Simulation summary

## ordered Cs0.5Na0.5FeI4 (P-3)
r2SCAN+U+rVV10 results
band gap pressure coefficient: -78.0 meV/GPa
theoretical change in band gap per unit volumetric strain: 0.95 eV
theoretical change in the smallest direct energy gap per unit volumetric strain: 0.92 eV
d(log moment)/d(log volume): 0.08
bulk modulus (K): 12.2 GPa

## Mg1 O4 V2 (P-1)
r2SCAN+U results
band gap pressure coefficient: -10.3 meV/GPa
theoretical change in band gap per unit volumetric strain: 1.50 eV
theoretical change in the smallest direct energy gap per unit volumetric strain: 0.72 eV
d(log moment)/d(log volume): 0.26
bulk modulus (K): 146 GPa

## As3 S6 Sc1 (P21/m)
r2SCAN+rVV10 results
band gap pressure coefficient: -26.1 meV/GPa
theoretical change in band gap per unit volumetric strain: 0.60 eV
theoretical change in the smallest direct energy gap per unit volumetric strain: 0.59 eV
bulk modulus (K): 23.0 GPa

## C9H14N4O (P-1)
r2SCAN+rVV10 results
band gap pressure coefficient: -90.3 meV/GPa
theoretical change in band gap per unit volumetric strain: 1.15 eV
theoretical change in the smallest direct energy gap per unit volumetric strain: 1.14 eV
bulk modulus (K): 12.8 GPa

## Ca3 Cu2 P4 Zn2 (P-3m1)
DFT-r2SCAN results
band gap pressure coefficient: -5.7 meV/GPa
theoretical change in band gap per unit volumetric strain: 0.43 eV
theoretical change in the smallest direct energy gap per unit volumetric strain: -1.16 eV
bulk modulus (K): 76.1 GPa

## Cs2TeO3 (cesium tellurite) (P321)
r2SCAN+rVV10 results
band gap pressure coefficient: -21.2 meV/GPa
theoretical change in band gap per unit volumetric strain: 0.50 eV
theoretical change in the smallest direct energy gap per unit volumetric strain: 0.33 eV
bulk modulus (K): 23.7 GPa

## CuC10N4H4S4Cl2 (P-1)
r2SCAN+rVV10 results
band gap pressure coefficient: -45.8 meV/GPa
theoretical change in band gap per unit volumetric strain: 0.67 eV
theoretical change in the smallest direct energy gap per unit volumetric strain: 0.53 eV
bulk modulus (K): 14.6 GPa

## Al1 Ba1 H1 Si1 (P3m1)
DFT-r2SCAN results
band gap pressure coefficient: 0.6 meV/GPa
theoretical change in band gap per unit volumetric strain: -0.03 eV
theoretical change in the smallest direct energy gap per unit volumetric strain: -0.70 eV
bulk modulus (K): 51.0 GPa

## Ga2 Mn1 Mo1 O6 (C2/c)
r2SCAN+U results
band gap pressure coefficient: -16.1 meV/GPa
theoretical change in band gap per unit volumetric strain: 2.72 eV
theoretical change in the smallest direct energy gap per unit volumetric strain: 2.48 eV
d(log moment)/d(log volume): 0.18
bulk modulus (K): 169 GPa

## BaAl2Sb2O7 (R32)
DFT-r2SCAN results
band gap pressure coefficient: -46.9 meV/GPa
theoretical change in band gap per unit volumetric strain: 2.77 eV
theoretical change in the smallest direct energy gap per unit volumetric strain: 1.17 eV
bulk modulus (K): 59.0 GPa

## Ag2 O5 Si1 Ti1 (P4/nmm)
DFT-r2SCAN results
band gap pressure coefficient: 16.5 meV/GPa
theoretical change in band gap per unit volumetric strain: -2.05 eV
theoretical change in the smallest direct energy gap per unit volumetric strain: -2.05 eV
bulk modulus (K): 124 GPa

## LiNO3 (lithium nitrate) (R-3c)
DFT-r2SCAN results
band gap pressure coefficient: 11.8 meV/GPa
theoretical change in band gap per unit volumetric strain: -0.53 eV
theoretical change in the smallest direct energy gap per unit volumetric strain: -0.34 eV
bulk modulus (K): 45.3 GPa
experiment: bulk modulus = 40 GPa

## ordered Ba0.5Sr0.5SnSe2 (P2/m)
r2SCAN+rVV10 results
band gap pressure coefficient: -25.4 meV/GPa
theoretical change in band gap per unit volumetric strain: 1.23 eV
theoretical change in the smallest direct energy gap per unit volumetric strain: 1.23 eV
bulk modulus (K): 48.5 GPa

## Co3 O14 P4 Pb1 (P21/c)
r2SCAN+U results
band gap pressure coefficient: -12.6 meV/GPa
theoretical change in band gap per unit volumetric strain: 1.24 eV
theoretical change in the smallest direct energy gap per unit volumetric strain: 1.15 eV
d(log moment)/d(log volume): 0.01
bulk modulus (K): 98.0 GPa

## C2H12Cl2N8O10Sr (P-1)
r2SCAN+rVV10 results
band gap pressure coefficient: 42.0 meV/GPa
theoretical change in band gap per unit volumetric strain: -0.91 eV
theoretical change in the smallest direct energy gap per unit volumetric strain: -0.87 eV
bulk modulus (K): 21.6 GPa

## Sr2NBr (strontium nitride bromide) (R-3m)
DFT-r2SCAN results
band gap pressure coefficient: -37.3 meV/GPa
theoretical change in band gap per unit volumetric strain: 1.87 eV
theoretical change in the smallest direct energy gap per unit volumetric strain: 1.87 eV
bulk modulus (K): 50.1 GPa

## Fe3O2(PO4)2 (P21/c)
r2SCAN+U results
band gap pressure coefficient: 38.9 meV/GPa
theoretical change in band gap per unit volumetric strain: -4.15 eV
theoretical change in the smallest direct energy gap per unit volumetric strain: -3.68 eV
d(log moment)/d(log volume): 0.12
bulk modulus (K): 107 GPa

## C4H4BrKN2O3 (P21/c)
r2SCAN+rVV10 results
band gap pressure coefficient: 13.6 meV/GPa
theoretical change in band gap per unit volumetric strain: -0.26 eV
theoretical change in the smallest direct energy gap per unit volumetric strain: -0.26 eV
bulk modulus (K): 19.1 GPa

## Ba2 F6 Fe1 (Cmce)
r2SCAN+U results
band gap pressure coefficient: -16.8 meV/GPa
theoretical change in band gap per unit volumetric strain: 0.99 eV
theoretical change in the smallest direct energy gap per unit volumetric strain: 0.85 eV
d(log moment)/d(log volume): 0.02
bulk modulus (K): 58.9 GPa

## Cl4 Cs6 O1 (R-3c)
r2SCAN+rVV10 results
band gap pressure coefficient: 152 meV/GPa
theoretical change in band gap per unit volumetric strain: -2.37 eV
theoretical change in the smallest direct energy gap per unit volumetric strain: -2.37 eV
bulk modulus (K): 15.6 GPa

## I7 Ta3 Te1 (P63mc)
r2SCAN+rVV10 results
band gap pressure coefficient: -3.8 meV/GPa
theoretical change in band gap per unit volumetric strain: 0.09 eV
theoretical change in the smallest direct energy gap per unit volumetric strain: 0.04 eV
bulk modulus (K): 24.6 GPa

## Al1 In1 Mg1 S4 (I-4)
DFT-r2SCAN results
band gap pressure coefficient: 100 meV/GPa
theoretical change in band gap per unit volumetric strain: -3.88 eV
theoretical change in the smallest direct energy gap per unit volumetric strain: -3.83 eV
bulk modulus (K): 38.8 GPa

## Ba3 P3 Sc1 (P21/c)
r2SCAN+rVV10 results
band gap pressure coefficient: -17.2 meV/GPa
theoretical change in band gap per unit volumetric strain: 0.67 eV
theoretical change in the smallest direct energy gap per unit volumetric strain: 0.71 eV
bulk modulus (K): 39.1 GPa

## Cr1 In1 S4 Zn1 (Imma)
DFT-r2SCAN results
band gap pressure coefficient: 3.7 meV/GPa
theoretical change in band gap per unit volumetric strain: -0.32 eV
d(log moment)/d(log volume): 0.38
bulk modulus (K): 85.0 GPa

## C14H18Br4GeN2 (C2/m)
r2SCAN+rVV10 results
band gap pressure coefficient: -40.3 meV/GPa
theoretical change in band gap per unit volumetric strain: 0.53 eV
theoretical change in the smallest direct energy gap per unit volumetric strain: 0.53 eV
bulk modulus (K): 13.2 GPa

## Cl2 O1 Ru1 (Immm)
r2SCAN+rVV10 results
band gap pressure coefficient: -24.7 meV/GPa
theoretical change in band gap per unit volumetric strain: 0.71 eV
theoretical change in the smallest direct energy gap per unit volumetric strain: 0.48 eV
d(log moment)/d(log volume): 0.21
bulk modulus (K): 28.9 GPa

## Hf1 O8 Se2 (P-3m1)
r2SCAN+rVV10 results
band gap pressure coefficient: -1.2 meV/GPa
theoretical change in band gap per unit volumetric strain: 0.04 eV
theoretical change in the smallest direct energy gap per unit volumetric strain: 0.30 eV
bulk modulus (K): 35.7 GPa

## ZnInON (Pmc21)
DFT-r2SCAN results
band gap pressure coefficient: 18.9 meV/GPa
theoretical change in band gap per unit volumetric strain: -2.55 eV
theoretical change in the smallest direct energy gap per unit volumetric strain: -2.35 eV
bulk modulus (K): 135 GPa

## Ba2AuAs (R3m)
r2SCAN+rVV10 results
band gap pressure coefficient: -8.7 meV/GPa
theoretical change in band gap per unit volumetric strain: 0.24 eV
theoretical change in the smallest direct energy gap per unit volumetric strain: -0.19 eV
bulk modulus (K): 27.7 GPa

## Bi1 O3 Y3 (C2/m)
DFT-r2SCAN results
band gap pressure coefficient: 15.7 meV/GPa
theoretical change in band gap per unit volumetric strain: -1.60 eV
bulk modulus (K): 102 GPa

## C16H8S4Se4 (P-1)
r2SCAN+rVV10 results
band gap pressure coefficient: -112 meV/GPa
theoretical change in band gap per unit volumetric strain: 1.15 eV
theoretical change in the smallest direct energy gap per unit volumetric strain: 0.87 eV
bulk modulus (K): 10.2 GPa

## VSbO4 (vanadium antimonate) (I41md)
DFT-r2SCAN results
band gap pressure coefficient: 13.9 meV/GPa
theoretical change in band gap per unit volumetric strain: -3.00 eV
theoretical change in the smallest direct energy gap per unit volumetric strain: 0.81 eV
d(log moment)/d(log volume): 0.14
bulk modulus (K): 217 GPa